* BaVCl6 (barium vanadium chloride) (#148): DFT-PBEsol formation energy -1.69 eV/atom
* NiPdSe2 (nickel palladium selenide) (#58): DFT-r2SCAN volume 17.1 Å³/atom
* Cu2GeS3 (Imm2), +3% biaxial strain in the (100) plane: DFT-r2SCAN longest distance from Ge to its first shell of neighbours 2.365 Å, strain normal to the (100) plane -2.479 %
* HfTi2O6 (hafnium titanium oxide) (#12): DFT-r2SCAN lattice constant a 9.834 Å, lattice constant b 3.624 Å, lattice constant c 6.612 Å, density 5.961 g/cm³, mean distance to the nearest neighbour 1.892 Å, β of the conventional cell 118.9 °